DFT results

Within ωB97X-D3(BJ), gaseous Sn(OMe)4⁺ (doublet, cation of: tetramethoxotin) is found to have a Hirshfeld charge q(Sn) of 0.90 e, a lowest net charge (Hirshfeld) on an individual methoxido ligand of -0.09 e, a max q_Hirshfeld(OMe ligand) of 0.36 e, a Hirshfeld atomic spin population of tin of 0.01, a lowest Hirshfeld spin population on any one OMe ligand of 0.01 and a max. Hirshfeld spin population of one OCH3 group of 0.97. Within ωB97X-D3(BJ), gaseous SnMeCl3⁻ (doublet, anion of: trichloro(methyl)tin) is found to have a Hirshfeld charge q(Sn) of 0.34 e, a total Hirshfeld charge of the methyl group of -0.19 e, a Hirshfeld charge per Cl atom of -0.38 e, a Hirshfeld atomic spin population of tin of 0.47, a Hirshfeld spin population on CH₃ of 0.07 and a Hirshfeld atomic spin population of each Cl of 0.15. Within ωB97X-D3(BJ), gaseous SnH3(NMe2)⁺ (doublet, cation of: (dimethylamido)trihydridotin) is found to have a Hirshfeld charge q(Sn) of 0.61 e, a Hirshfeld charge q per single-atom H ligand on the central Sn of -0.03 e, a net Hirshfeld charge on the dimethylamide ligand of 0.49 e, a Hirshfeld atomic spin population of tin of 0.02, an integrated spin density per monoatomic H ligand of the central Sn (Hirshfeld partitioning) of 0.01 and a Hirshfeld spin population of the NMe2 group of 0.96. gaseous Sn(OtBu)4⁻ (doublet, anion of: tetrakis(tert-butoxo)tin) was studied in ωB97X-D3(BJ), where its Hirshfeld charge q(Sn) equals 0.56 e, its least positive Hirshfeld charge on one tert-butoxo ligand equals -0.40 e, its most positive Hirshfeld charge on one tert-butoxo ligand equals -0.38 e, its Hirshfeld atomic spin population of tin equals 0.49, its lowest Hirshfeld spin population on one tert-butoxo ligand equals 0.05 and its highest Hirshfeld spin population on one tert-butoxo ligand equals 0.21. gaseous SnH3⁺ (singlet, cation of: tin trihydride) was studied in ωB97X-D3(BJ), where its Hirshfeld charge q(Sn) equals 0.96 e and its Hirshfeld charge per H atom equals 0.01 e. Within ωB97X-D3(BJ), gaseous SnMe3(NHtBu)⁻ (doublet, anion of: (tert-butylamido)trimethyltin) (remark: the ion is at best metastable) is found to have a Hirshfeld charge q(Sn) of 0.27 e, a least positive Hirshfeld group charge among the methyl ligands of -0.32 e, a most positive Hirshfeld charge of an individual coordinated methyl group of -0.25 e, a Hirshfeld charge on the tert-butylamido ligand of -0.44 e, a Hirshfeld atomic spin population of tin of 0.45 and a Hirshfeld spin population per methyl ligand (minimum value) of 0.02. Within ωB97X-D3(BJ), gaseous SnCl⁻ (triplet, anion of: tin monochloride) is found to have a Hirshfeld charge q(Sn) of -0.54 e, a Hirshfeld charge q(Cl) of -0.46 e, a Hirshfeld atomic spin population of tin of 1.90 and a Hirshfeld atomic spin population of chlorine of 0.10. Within ωB97X-D3(BJ), gaseous SnMe3⁺ (singlet, cation of: trimethyltin) is found to have a Hirshfeld charge q(Sn) of 0.86 e and a net Hirshfeld charge of each methyl (CH3) ligand of 0.05 e. Within ωB97X-D3(BJ), gaseous SnH2(NH2) (name: amidodihydridotin) is found to have a Hirshfeld charge q(Sn) of 0.32 e, a Hirshfeld charge q per single-atom H ligand on the central Sn of -0.09 e, a total Hirshfeld charge of the coordinated NH2 group of -0.14 e, a Hirshfeld atomic spin population of tin of 0.68, an integrated spin density per monoatomic H ligand of the central Sn (Hirshfeld partitioning) of 0.08 and a Hirshfeld spin population of the amido group of 0.16. Within ωB97X-D3(BJ), gaseous SnCl4(PH3) (name: tetrachloro(phosphine)tin) is found to have a Hirshfeld charge q(Sn) of 0.49 e, a minimum Hirshfeld charge on a single Cl atom of -0.20 e, a highest Hirshfeld charge on any Cl atom of -0.17 e and a Hirshfeld fragment charge q(phosphine) of 0.24 e. gaseous SnEt3⁻ (singlet, anion of: triethyltin) was studied in ωB97X-D3(BJ), where its Hirshfeld charge q(Sn) equals -0.04 e and its Hirshfeld charge on each ethyl group equals -0.32 e. gaseous SnH2 (name: tin dihydride) was studied in ωB97X-D3(BJ), where its Hirshfeld charge q(Sn) equals 0.27 e and its Hirshfeld charge per H atom equals -0.14 e. Within ωB97X-D3(BJ), gaseous SnMe(OH)3⁻ (doublet, anion of: trihydroxo(methyl)tin) is found to have a Hirshfeld charge q(Sn) of 0.34 e, a total Hirshfeld charge of the methyl group of -0.23 e, a q_min (Hirshfeld, one OH ligand) of -0.39 e, a maximum OH ligand charge (Hirshfeld) of -0.35 e, a Hirshfeld atomic spin population of tin of 0.57 and a Hirshfeld spin population on CH₃ of 0.10. gaseous SnI4 (name: tin tetraiodide) was studied in ωB97X-D3(BJ), where its Hirshfeld charge q(Sn) equals 0.29 e and its Hirshfeld charge per I atom equals -0.07 e. Within ωB97X-D3(BJ), gaseous SnCl(OMe)⁻ (doublet, anion of: chloro(methoxo)tin) is found to have a Hirshfeld charge q(Sn) of -0.12 e, a Hirshfeld charge q(Cl) of -0.43 e, a methoxy group Hirshfeld charge q(OMe) of -0.45 e, a Hirshfeld atomic spin population of tin of 0.88, a Hirshfeld atomic spin population of chlorine of 0.05 and a Hirshfeld α − β electron population of the CH3O fragment of 0.07. gaseous SnMe3(CH2SiMe3) (name: trimethyl(trimethylsilylmethyl)tin) was studied in ωB97X-D3(BJ), where its Hirshfeld charge q(Sn) equals 0.51 e, its net Hirshfeld charge of each methyl (CH3) ligand equals -0.12 e and its Hirshfeld charge on the trimethylsilylmethyl ligand equals -0.12 e. gaseous SnH3(tBu)⁺ (doublet, cation of: (tert-butyl)trihydridotin) was studied in ωB97X-D3(BJ), where its Hirshfeld charge q(Sn) equals 0.60 e, its Hirshfeld charge q per single-atom H ligand on the central Sn equals -0.03 e, its q_Hirshfeld(tBu) equals 0.49 e, its Hirshfeld atomic spin population of tin equals 0.23, its integrated spin density per monoatomic H ligand of the central Sn (Hirshfeld partitioning) equals 0.02 and its Hirshfeld spin population on the tert-butyl ligand equals 0.71. gaseous SnH2(tBu) (name: (tert-butyl)dihydridotin) was studied in ωB97X-D3(BJ), where its Hirshfeld charge q(Sn) equals 0.26 e, its Hirshfeld charge q per single-atom H ligand on the central Sn equals -0.10 e, its q_Hirshfeld(tBu) equals -0.05 e, its Hirshfeld atomic spin population of tin equals 0.76, its integrated spin density per monoatomic H ligand of the central Sn (Hirshfeld partitioning) equals 0.05 and its Hirshfeld spin population on the tert-butyl ligand equals 0.13. Within ωB97X-D3(BJ), gaseous SnMeF3 (name: trifluoro(methyl)tin) is found to have a Hirshfeld charge q(Sn) of 0.83 e, a total Hirshfeld charge of the methyl group of 0.03 e and a Hirshfeld charge per F atom of -0.28 e. Within ωB97X-D3(BJ), gaseous SnH(OMe)2 (name: hydridodimethoxotin) is found to have a Hirshfeld charge q(Sn) of 0.54 e, a Hirshfeld partial charge on the terminal hydrogen bound to the central tin of -0.06 e, a charge on each OCH3 ligand (Hirshfeld) of -0.24 e, a Hirshfeld atomic spin population of tin of 0.62, a Hirshfeld spin density on the terminal H of the central Sn atom of 0.13 and a Hirshfeld α − β electron population on each methoxo ligand of 0.12. gaseous SnH2(vinyl)⁻ (singlet, anion of: dihydrido(vinyl)tin) was studied in ωB97X-D3(BJ), where its Hirshfeld charge q(Sn) equals -0.23 e, its Hirshfeld charge q per single-atom H ligand on the central Sn equals -0.19 e and its Hirshfeld partial charge on the CH=CH2 group equals -0.38 e. Within ωB97X-D3(BJ), gaseous Sn(acac)⁺ (singlet, cation of: (acetylacetonato)tin) is found to have a Hirshfeld charge q(Sn) of 0.83 e and a Hirshfeld charge on the 2,4-pentanedionato ligand of 0.17 e. gaseous Sn(acac)2⁻ (doublet, anion of: bis(acetylacetonato)tin) was studied in ωB97X-D3(BJ), where its Hirshfeld charge q(Sn) equals 0.38 e, its least positive Hirshfeld charge on one acetylacetonato ligand equals -0.89 e, its most positive Hirshfeld charge on one acetylacetonato ligand equals -0.49 e, its Hirshfeld atomic spin population of tin equals 0.03, its lowest Hirshfeld spin population on one acetylacetonato ligand equals 0.02 and its highest Hirshfeld spin population on one acetylacetonato ligand equals 0.96. gaseous SnEtCl2 (name: dichloro(ethyl)tin) was studied in ωB97X-D3(BJ), where its Hirshfeld charge q(Sn) equals 0.46 e, its Hirshfeld (stockholder) charge of the coordinated ethyl group equals -0.01 e, its Hirshfeld charge per Cl atom equals -0.22 e, its Hirshfeld atomic spin population of tin equals 0.59, its Hirshfeld spin density on the ethyl group equals 0.24 and its Hirshfeld atomic spin population of each Cl equals 0.08.